Task: estimate the ωB97M-V/SMD//B3LYP-D4 with 12 explicit outer waters result for the reaction of [Rh(H2O)6]³⁺ with C2H3O2⁻ in water to give [Rh(C2H3O2)(H2O)5]²⁺ and H2O (ligand, in any protonation state: acetate) (remark: this method missed its lab check; the method's mean absolute error on like measurements is 2.5 log units).
Answer: common logarithm of the equilibrium binding constant at 25 °C 5.7 and standard reaction free energy ΔG° at 25 °C -32.4 kJ/mol

Q: What does HSE06 ΔSCF on HSE06+D3(BJ) geometries give for a Mo atom (bonded to 5 S at 2.36 to 2.40 Å and 1 Cl at 2.81 Å; bonded to the added Cl; 3.0 Å into the monolayer MoS2 from the other interface) at Cl on S's site with added H (charge 0; spin moment 2 μB; 0.5 Å into the monolayer MoS2 from the interface) in a stack of a-HfO2 on monolayer MoS2 (remark: atoms' shifts narrowly missed their lab check; one small model of the interface; the mean of any spin-split line)?
A: The Mo 3d BE shift vs. the same atom without the defect is -0.76 eV.

Q: What does RPBE//r2SCAN+rVV10 give for the reaction Si-H* + Ta(OEt)5 → Si-Ta(OEt)4* + EtOH (ligand exchange on a hydrogen-ended surface) on Si(100)-(2×1), with one H on each dimer atom (1.18 nm² cell) (remark: not checked against measurements)?
A: The energy change on reactant adsorption (adsorbed minus separated) is 0.76 eV, the reaction energy from separated reactants to separated products is 1.30 eV, the reaction energy ΔE_r before product desorption, referenced to the separated reactants is 1.85 eV and the energy change on desorption of the product molecule (adsorbed → gas) is -0.55 eV.

Q: What does harmonic transition-state theory on RPBE//rev-vdW-DF2 give for N2O* dissociation to N2* + O* on Cl/Mo(110) with 8.9 Cl atoms/nm² (cell cross-section 1.12 nm^2) (remark: the layer rearranges into a higher form than its reference, and a lower one may exist; an adsorbed state may be short-lived; the barrier may be far too high, as the path may not begin at the reactant's lowest pose; the reactant is unbound in this method, so this means little)?
A: The 200 °C forward rate constant, log10(k/s⁻¹) is 7.0, the 300 °C forward rate constant, log10(k/s⁻¹) is 8.0 and the 400 °C forward rate constant, log10(k/s⁻¹) is 8.7.

Task: estimate the optB88-vdW//rev-vdW-DF2 result for the reaction Ta(N(CH3)2)5(NH)* → Ta(HN(CH3)2)(N(CH3)2)4N* on N-terminated ε-TaN(10-11) (remark: the same calculation in rev-vdW-DF2 missed its lab check; only an estimate, as no saddle converged).
Answer: E_TS − E_IS, with the adsorbed reactant as initial state 1.19 eV

Task: estimate the r2SCAN with semicore states result for an O atom (bonded to 4 Zn at 1.88 to 2.12 Å) in a-In-Zn-O (cation ratio In:Zn = 1:2) (melt-quench model no. 3, without defects) (remark: such values missed their lab check; a learned potential made the glass).
Answer: nuclear quadrupole coupling constant C_Q of ¹⁷O 2.19 MHz

Q: What does r2SCAN molecular dynamics give for the recoil ejection of F from the surface of rearranged form of amorphous HfO2 with F (kick along the outward normal to the F atom, which has 2 F-Hf bonds to the surface and lies 1.66 Å below the highest atom, 1.19 nm² cell at 0 K, one trajectory after a recoil of 10.02 eV) (remark: a learned potential made the glass)?
A: The local magnetic moment in the atomic spheres of the F at 5.45 fs is 0.00 μ_B, the local magnetic moment in the atomic spheres of the F at 11.47 fs is 0.00 μ_B, the local magnetic moment in the atomic spheres of the F at 17.28 fs is 0.00 μ_B, the local magnetic moment in the atomic spheres of the F at 25.46 fs is 0.00 μ_B, the local magnetic moment in the atomic spheres of the F at 34.97 fs is 0.28 μ_B and the local magnetic moment in the atomic spheres of the F at 43.86 fs is 0.36 μ_B.

Task: estimate the optB88-vdW//rev-vdW-DF2 result for loss of one H atom from adsorbed CH3N(CH2)CH3 to the surface, forming CH3N(CH2)CH2* and H*, on Al-terminated NiAl(100) (remark: the same calculation in rev-vdW-DF2 missed its lab check).
Answer: E_TS − E_IS, with the adsorbed reactant as initial state 1.14 eV

Q: What does HSE06 give for Si on La's site next to Sr on La's site in hexagonal La2O3 [P-3m1] (charge +1, spin 1/2, about C1 symmetry, nucleus: La with 7 O at 2.35 to 2.70 Å, 2.7 Å from the atom with the most spin) (remark: a lower, rearranged state exists; the isotropic part lacks core polarization)?
A: The isotropic HFCC for lanthanum-139 is -13.5 MHz and the ¹³⁹La dipolar hyperfine term A_dip (A∥ = A_iso + 2A_dip) is -1.68 MHz.

Task: estimate the binary-encounter-Bethe (BEB) theory on G0W0 levels//ωB97X-D3(BJ) result for gaseous GeCl2 (name: germanium dichloride) (remark: not checked against measurements).
Answer: k_iz (Maxwellian, T_e = 2 eV) 2.6e-16 m³/s, k_iz (Maxwellian, T_e = 3 eV) 2.3e-15 m³/s, k_iz (Maxwellian, T_e = 5 eV) 1.6e-14 m³/s and k_iz (Maxwellian, T_e = 10 eV) 8e-14 m³/s

Task: estimate the rev-vdW-DF2//r2SCAN+rVV10 result for the etch step *InF + F2(g) → *InF-F + F (on 1 P), where F is shared with In (F2 splitting its F-F bond; once the site has reacted with 1 F2) on bare InP(110) (1.47 nm² cell) (remark: not checked against measurements).
Answer: energy of adsorption before the reaction step (negative if bound) -0.22 eV and ΔE from the separated reactants to the product -5.71 eV

Q: What does r2SCAN+rVV10 give for a loss peak (mostly the O-H stretch of hydrogen-bonded OH bonded to Si; the lower in wavenumber of 2 such) in the infrared difference spectrum (after less before, reacting groups only, field normal to the surface, 20 cm-1 line width) of the step Hf-O-H* + ZnEt2 → Hf-O-ZnEt* + C2H6 (earlier: HfCl4 binds at O-H and loses Cl as HCl, then H2O replaces the grafted group's Cl with OH, releasing HCl (three times)) on α-cristobalite SiO2(101) slab bearing 4.9 single silanols (≡Si-OH) per square nanometer of surface (supercell cross-section 1.6 nm²) (remark: not checked against measurements; the product may have lower forms)?
A: The IR intensity loss per cell (equivalent single line of the same peak height) is 67 km/mol.

Task: estimate the DD-r2SCAN result for the complex formed by substitutional Ca on the Ga site and substitutional Ca on the Ga site in GaN (lowest formation energy configuration for each q) (remark: the pair may not be bound; not checked against measurements).
Answer: algebraically smallest eigenvalue of P_ij, the elastic dipole tensor, in the -2 charge state with E_F at the valence-band edge (positive if the crystal expands) 25.6 eV, intermediate principal value of the force dipole tensor (elastic dipole, positive for dilation of the crystal) in the -2 charge state, E_F at the valence band top 31.5 eV and largest eigenvalue of the defect force-dipole tensor at charge -2, with the Fermi level at the valence band edge (positive when the defect expands the lattice) 31.6 eV

Q: What does HSE06 (partly with r2SCAN force constants) + T-matrix and Boltzmann transport give for substitutional Al on the C site in 4H-SiC [P63mc] (4H, Al on the C(h) site, off-center (interstitial–vacancy-like), q = +4, 1 unpaired electron, no free-carrier scattering, direction-averaged) (remark: the same calculation in r2SCAN missed its lab check on dopants that give free carriers; the defect's scattering is probably a little low; leaves out scattering by the defect's spin or reorientation; rough, as its electronic state depends on the k-points)?
A: The defect density threshold for 10% suppression of κ_ph at T = 300 K is 1.1e+18 per cm³ and the defect density threshold for 50% suppression of κ_ph at T = 300 K is 2e+19 per cm³.

Q: What does rev-vdW-DF2 give for SiH3 on Ni/Si-terminated NiSi(111) + 1.9 dmap/nm² precoverage (1.54 nm² cell, dmap: 1-dimethylamino-2-propoxide) (remark: this method missed its lab check on clean surfaces; the layer has a lower arrangement that the search missed; the clean surface's cell may differ in width)?
A: The ΔE_ads relative to the clean surface (positive = weaker adsorption) is 0.00 eV.

Task: estimate the transition-state theory with Eckart tunneling on PW6B95-D3(BJ)//ωB97X-D3(BJ) result for the gas-phase reaction MoH2Cp2 + Si(OOH)(OSiH3)3 → MoH(OOSi(OSiH3)3)Cp2 + H2 (second reactant: a molecular model of a hydroperoxide; surface modeled: silica) (remark: not checked against measurements; another of the model's groups binds in the highest saddle, which may lie too low).
Answer: log10(k_∞/cm³ molecule⁻¹ s⁻¹) at 100 °C -32.8, log10(k_∞/cm³ molecule⁻¹ s⁻¹) at 200 °C -29.4, log10(k_∞/cm³ molecule⁻¹ s⁻¹) at 300 °C -27.1 and log10(k_∞/cm³ molecule⁻¹ s⁻¹) at 400 °C -25.4

Task: estimate the HSE06-D3//r2SCAN+rVV10 result for aniline adsorbed on β-Si3N4(10-10) with 4.5 NH2 and 4.5 NH per nm² (0.76 intact molecules per nm²) (remark: not checked against measurements).
Answer: adsorbate binding energy E_b (more negative = stronger binding) -0.96 eV

Task: estimate the r2SCAN result for InSb (F-43m) with C on 1.56% of the In sites (2.3×10²⁰ cm⁻³) (periodic array of neutral dopants, at the undoped r2SCAN+rVV10 lattice, no spin-orbit coupling) (remark: not checked against measurements).
Answer: conduction electron group velocity as a fraction of the undoped band's at the filling level for one electron per dopant atom, corrected for folding by the dopant superlattice 0.84, unfolded conduction band (CB) weight at the Fermi level for an electron density equal to the dopant density 87 %, C-projected weight of the conduction band at the E_F expected for one electron per dopant 1.7 % and host CB weight on the substitution site before doping (at E_F for one electron per dopant) 0.8 %

Task: estimate the r2SCAN on HSE06 geometries result for the complex formed by substitutional Zr on the Al site and an Al vacancy defect in AlN (charge +1, spin 3/2, about Cs symmetry, nucleus: Al with 4 N at 1.87 to 1.88 Å, 1.87 Å from the atom with the most spin, mean of 2 alike) (remark: the ground state is unsure; the isotropic part lacks core polarization).
Answer: isotropic hyperfine parameter a for ²⁷Al -9.90 MHz and ²⁷Al dipolar hyperfine coupling b (A_∥ = a_iso + 2b) 0.31 MHz

Q: What does harmonic transition-state theory on rev-vdW-DF2 give for the reaction SiH2Cl2* → SiH2Cl* + Cl* on Si-terminated MnP-type RhSi(011) (axes b < a < c) precovered with 8.8 Cl per nm² (cell cross-section 1.58 nm^2) (remark: this method missed its lab check on clean surfaces' barriers; the layer rearranges into a higher form than its reference, and a lower one may exist; an adsorbed state may be short-lived)?
A: The log10 of the backward rate constant in site⁻¹ s⁻¹ at 300 °C and unit coverages is -1.5.

Task: estimate the BEEF-vdW on rescaled rev-vdW-DF2 geometries result for interstitially dissolved sulfur just under the stepped (211) face of rhodium (S: 1.4 at./nm², strongest-binding site ≤ 2.15 Å deep) (remark: the same calculation in rev-vdW-DF2 missed its lab check on pure metals; a host atom moved far off its site).
Answer: absorption energy (μ_S = E(H2S) − E(H2), gas-phase references, exothermic negative) 0.07 eV and relative energy (on-surface sulfur taken as zero) 2.37 eV

Task: estimate the HSE06 result for substitutional Ta on the Ga site in β-Ga2O3 (charge +1, spin 1/2, on the Ga site with 6 O at a mean 2.00 Å, about Cs symmetry, nucleus: O with 4 Ga at 1.87 to 2.09 Å, 3.66 Å from the atom with the most spin, mean of 2 alike) (remark: sensitive to the k-mesh).
Answer: smallest-magnitude principal value of the ¹⁷O hyperfine tensor -4.71 MHz, oxygen-17 hyperfine interaction tensor eigenvalue with the middle absolute value -5.04 MHz, largest-magnitude principal value of the ¹⁷O hyperfine tensor -6.80 MHz and core contribution to the ¹⁷O Fermi contact term 0.41 MHz

Task: estimate the result of a mean-field microkinetic model on optB88-vdW//rev-vdW-DF2 (worse than guessing on published processes) for thermal ALD of Ru on Ru(10-11) from Ru(acac)3, then HCOOH (doses: 10 Pa for 2 s then 100 Pa for 10 s, with 5 s purges, acac: acetylacetonate) (remark: this model missed its lab check; the precursor already loosens a ligand as it lands; the model has no sink for the precursor's carbon, so any that stays limits growth).
Answer: ALD window lower temperature limit, 50–400 °C scan 325 °C

Q: What does r2SCAN molecular dynamics give for the recoil ejection of ZrBr3 from the surface of m-ZrO2(-111) (bare, then O exchanged for 2 Br, 6.8/nm²) (whole ZrBr3 group kicked along the outward surface normal, 3 Zr–Br bonds to the surface, group's Zr atom 2.12 Å below the topmost atom, 1.33 nm² cell, 0 K) (remark: not checked against measurements; may be off, as the trajectory didn't conserve energy well)?
A: The estimated residual outward kinetic energy of ZrBr4 after escape, for a recoil energy of 2.348 eV is 0.11 eV.

Task: estimate the HISS result for Si on Ge's site next to a vacancy of Ge in diamond-cubic Ge [Fd-3m] (net spin 0 μB at charge 0 and 1 μB at charge -1, in a metastable form at charge -1) (remark: the spin is unsure; a lower electronic state was found; the pair isn't bound at some charges; such values missed their lab check).
Answer: spectral width of the emission at T = 0 K (e⁻ capture, initial q = 0) 0.09 eV and emission bandwidth at 0 K for hole capture by a center of charge -1 0.06 eV

Q: What does r2SCAN + T-matrix and Boltzmann transport give for substitutional Mo on the B site in zinc-blende BAs (1 × 10²⁰ cm⁻³ neutral defects, each with 1 unpaired spin) (remark: this method missed its lab check; leaves out scattering by the defect's spin or reorientation; rough, as its electronic state depends on the k-points)?
A: The average defect scattering rate of 1.5 THz phonons from mass contrast alone is 0.35 ns⁻¹, the average defect scattering rate of 2 THz phonons from mass contrast alone is 1.4 ns⁻¹, the average defect scattering rate of 3 THz phonons from mass contrast alone is 15 ns⁻¹, the average defect scattering rate of 4 THz phonons from mass contrast alone is 94 ns⁻¹, the average defect scattering rate of 6 THz phonons from mass contrast alone is 32 ns⁻¹ and the average defect scattering rate of 8 THz phonons from mass contrast alone is 33 ns⁻¹.

Task: estimate the LAK on r2SCAN geometries result for a Zn atom (neighbours O at 1.93 and 1.95 Å; nearest metal Zn at 2.69 Å; 3.19 Å from the defect) with the most spin in its sphere at an O vacancy holding one H (charge 0; as H on metal; the missing O was bonded to 1 In and 2 Zn; nearest metals Zn at 1.8 Å, Zn at 1.9 Å, In at 2.7 Å, Zn at 3.2 Å and Zn at 3.7 Å) in a-In-Zn-O (cation ratio In:Zn = 1:1) (remark: a learned potential made the glass; this form is never the stable one in HSE06).
Answer: integrated s spin density within the atom's PAW sphere 0.147 electrons, atomic p spin population (PAW sphere) 0.079 electrons and spin-up minus spin-down d occupation in the atom's PAW sphere -0.014 electrons

Q: What does r2SCAN give for a Zn atom (bonded to 4 O; to 5 O without the defect; 2.37 Å from the defect) at an O vacancy holding one H (charge -1; as H on metal; the missing O was bonded to 2 In and 2 Zn; nearest metals In at 1.7 Å, Zn at 1.9 Å, In at 2.1 Å, Zn at 2.4 Å and Ga at 3.4 Å) in melt-quenched amorphous InGaZnO4 (quench rate 3 K/ps) (remark: not checked against measurements; a learned potential made the glass; it may ionize in a larger cell; metals trap two of the electrons, and in HSE06 such forms are almost never as stable as charge +1; without the cell's charged background, about 0.2 eV higher per unit of positive charge; with the core hole its sign may differ)?
A: The initial-state Zn 1s core-level shift (CLS) from the mean Zn binding energy in the defect-free film is 0.11 eV and the Zn 1s BE shift (initial state only, same atom, defective minus pristine) is 0.56 eV.

Task: estimate the r2SCAN result for a Ga atom (bonded to 4 O; 3.17 Å from the defect) at interstitial H (charge -1; as H on metal; nearest metals Zn at 1.6 Å, Ga at 1.8 Å, Ga at 2.6 Å, Ga at 3.2 Å and In at 3.2 Å) in a-In–Ga–Zn–O with cation ratio In:Ga:Zn = 1:2:1 (remark: not checked against measurements; a learned potential made the glass; usually not the lowest form at this charge; includes a lasting rearrangement of the glass; without the cell's charged background, about 0.2 eV higher per unit of positive charge; with the core hole its sign may differ).
Answer: initial-state Ga 1s core-level shift (CLS) from the mean Ga binding energy in the defect-free film -0.05 eV and Ga 1s BE shift (initial state only, same atom, defective minus pristine) 0.04 eV

Task: estimate the rev-vdW-DF2 result for SiH2I* on Co/Si-terminated CoSi(100) precovered with 3.4 CO/nm² (cell cross-section 1.17 nm^2).
Answer: d_Si–I of the adsorbed species 2.72 angstrom

Task: estimate the PBE0-D3(BJ)/SMD//B3LYP-D4 result for the wet chemical oxidation of the Si-Si bond of SiF3-SiH2F (Si cluster model) with aqueous H2O2 (pathway other than the lowest located, oxidation via two or more elementary steps, 3 additional waters treated explicitly, 1 molar etchant) (remark: this method missed its lab check).
Answer: effective activation Gibbs energy at 25 °C (maximum rise above the lowest preceding minimum, reactants included) 28.4 kJ/mol

Q: What does one-shot HSE06 on r2SCAN+rVV10 orbitals and geometries give for a free-standing fluorite-type CeO2 (Fm-3m) nanosheet with (111) faces and 6 cation layers (1x2 cell, bare film, La-doped at 2 Ce sites with 1 O vacancy, cell area 102 Å², dopants in the 2nd cation layer) (remark: the same calculation in r2SCAN+rVV10 missed its lab check)?
A: The E_seg(La) relative to mid-slab sites (negative if the segregated site is preferred) is -0.250 eV per La.